Calculated properties

monoclinic Eu4O4SeS (C2/m) / PBEsol / energy of mixing ΔE_mix (reference states: Eu2O2S and Eu2O2Se, both in space group P-3m1): 5.905 meV/atom / VRH Poisson's ratio: 0.284 / aggregate compressional wave velocity VP: 4.679 km/s / transverse elastic wave velocity in the polycrystal: 2.570 km/s / elastic Debye temperature θD: 328.8 K